Compound, Symmetry, System, Functional, Remark, Seebeck coefficient at 300 K (doping 1e+18 per cm³) [μV/K], Seebeck coefficient at 300 K (doping 1e+19 per cm³) [μV/K], Seebeck coefficient at 300 K (doping 1e+20 per cm³) [μV/K], Seebeck coefficient at 300 K (doping 1e+21 per cm³) [μV/K]
W3MoTe8, P-6m2, holes, r2SCAN with spin–orbit coupling, "The undoped crystal's own electrons and holes change the coefficient by 10 μV/K or more up to 10¹⁸ per cm³ at 600 K and up to 10¹⁹ at 900 K, and the second set's often at heavier doping and lower temperature too. Those values hang on the gap, and on giving electrons and holes the same relaxation time. r2SCAN usually makes a gap too narrow", 469, 275, 103, 33
Ca2O8Zr3, No. 12, n-type carriers, r2SCAN with spin–orbit coupling, -, -529, -333, -154, -48
Al2O3, No. 12, holes in the valence band, r2SCAN with spin–orbit coupling, -, 659, 460, 264, 88
B6Th, No. 221, holes in the valence band, r2SCAN with spin–orbit coupling, "The undoped crystal's own electrons and holes change the coefficient by 10 μV/K or more up to 10²¹ per cm³ at 300 K, up to 10²¹ at 600 K and up to 10²¹ at 900 K, and the second set's often at heavier doping and lower temperature too. Those values, of which some even have their sign reversed, hang on the overlap, and on giving electrons and holes the same relaxation time. r2SCAN can close a real gap", -1, -1, -1, -1
CO3Rb2, No. 14, holes in the valence band, r2SCAN with spin–orbit coupling, "The holes are so heavy that they may hop rather than move in bands, which the calculation assumes", 778, 579, 381, 181
(NH4)2SrFe(CN)6, No. 14, holes in the valence band, HSE06 with spin–orbit coupling, "The holes are so heavy that they may hop rather than move in bands, which the calculation assumes", 759, 560, 362, 168
CaNbO6V, No. 163, holes in the valence band, r2SCAN with spin–orbit coupling, -, 746, 548, 350, 157
ScRhSi2, Pnma, holes, HSE06 with spin–orbit coupling, -, 0, 0, -1, 2